ZrNiAl-type LaPtSn, r²SCAN geometry / DFT (r2SCAN) / Fermi velocity averaged over the Fermi surface 4.06 ×10⁵ m/s